Simulation summary

KAlTe$_{2}$ [I4/mcm] by BEEF-vdW → frequency of the highest optical mode at Γ in the computed cell 328.7 1/cm
Sr4Bi2O [I4/mmm] by HSE06 hybrid DFT → frequency of the highest optical mode at Γ in the computed cell 271.4 1/cm
antimony telluride [Pnma] by rVV10 → frequency of the highest optical mode at Γ in the computed cell 158.6 1/cm, m$_{h}$* (harmonic average over directions) 1.047 m0 [expt.: Sb2Te3 (trigonal, R-3m): hole mass 0.34 m_e (density-of-states)]
La3LuSe4F4 [Imm2] by r2SCAN meta-GGA → frequency of the highest optical mode at Γ in the computed cell 427.8 1/cm, mixing enthalpy with respect to Cmcm LuSeF and Cmcm LaSeF 25.67 meV/atom
Ca$_{7}$Be [P-6m2] by PET-OMAD-S (machine-learned potential) → frequency of the highest optical mode at Γ in the computed cell 194.2 1/cm
AgMnO$_{2}$ [P2/c], on the lattice of NaMnO2 by DFT (PBEsol) → frequency of the highest optical mode at Γ in the computed cell 616.4 1/cm, largest atomic spin magnetic moment 3.098 μB
rock-salt cadmium oxide by r2SCAN+D3(BJ) → frequency of the highest optical mode at Γ in the computed cell 466.9 1/cm
Cs$_{2}$BaSrCl$_{6}$ [P4/m] by HSE06 hybrid DFT → frequency of the highest optical mode at Γ in the computed cell 222.1 1/cm
CdZn$_{2}$S$_{2}$Se [Imm2] by DFT (PBEsol) → frequency of the highest optical mode at Γ in the computed cell 314.1 1/cm
MgCdSe$_{2}$ [Pmmn] by r2SCAN meta-GGA → frequency of the highest optical mode at Γ in the computed cell 223.8 1/cm
MgCd$_{3}$Te$_{4}$ [Amm2] by DFT (PBEsol) → frequency of the highest optical mode at Γ in the computed cell 249.9 1/cm
Cu$_{2}$Ga$_{2}$TeS$_{3}$ [C2] by HSE06 hybrid DFT → frequency of the highest optical mode at Γ in the computed cell 342.8 1/cm, mixing enthalpy with respect to I-42d CuGaS$_{2}$ and I-42d CuGaTe$_{2}$ 39.92 meV/atom
V$_{5}$Cu [P2/m] by PET-MAD-S 1.6 (machine-learned potential) → frequency of the highest optical mode at Γ in the computed cell 277.2 1/cm
Mg4TeSe3 [Pm-3m] by r2SCAN meta-GGA → frequency of the highest optical mode at Γ in the computed cell 273.3 1/cm, mixing enthalpy with respect to Fm-3m MgSe and Fm-3m MgTe 47.26 meV/atom
InGaSbAs [P4/nmm] by PET-OMAD-S (machine-learned potential) → frequency of the highest optical mode at Γ in the computed cell 158.3 1/cm
Ti$_{3}$Ru$_{3}$Ir$_{2}$RhAl$_{3}$ [Imm2] by DFT (PBEsol) → frequency of the highest optical mode at Γ in the computed cell 370.1 1/cm, mixing enthalpy with respect to F-43m TiRuRhAl and F-43m TiRuIrAl 0.408 meV/atom
CuAgIn$_{2}$Se$_{4}$ [I-4] by SevenNet-l3i5 (machine-learned potential) → frequency of the highest optical mode at Γ in the computed cell 200.5 1/cm, mixing enthalpy with respect to I-42d CuInSe$_{2}$ and I-42d AgInSe$_{2}$ 5.688 meV/atom
KSbO$_{2}$ [C2/c] by DFT (PBEsol) → frequency of the highest optical mode at Γ in the computed cell 585.1 1/cm
HgInF$_{5}$ [Cmcm] by HSE06 hybrid DFT → frequency of the highest optical mode at Γ in the computed cell 516.4 1/cm
Fr$_{2}$Cs$_{2}$CuBr$_{3}$ [Cmmm] by r2SCAN meta-GGA → frequency of the highest optical mode at Γ in the computed cell 78.52 1/cm, mixing enthalpy with respect to Cmmm Fr$_{4}$CuBr$_{3}$ and Cmmm Cs$_{4}$CuBr$_{3}$ 0.219 meV/atom
Zr$_{2}$Zn [C2/m], on the lattice of Zr2Au by PET-OMat-S (machine-learned potential) (remark: doubtful) → frequency of the highest optical mode at Γ in the computed cell 185.3 1/cm
La$_{2}$Ni$_{3}$PdAs$_{4}$ [C222] by PET-OMat-S (machine-learned potential) → frequency of the highest optical mode at Γ in the computed cell 228.9 1/cm
AgIn2AlF6 [Fm-3m] by HSE06 hybrid DFT → frequency of the highest optical mode at Γ in the computed cell 545.3 1/cm
ZnAlGaO$_{4}$ [Imma] by r2SCAN meta-GGA → frequency of the highest optical mode at Γ in the computed cell 741.6 1/cm, mixing enthalpy with respect to Fd-3m ZnGa$_{2}$O$_{4}$ and Fd-3m ZnAl$_{2}$O$_{4}$ 7.420 meV/atom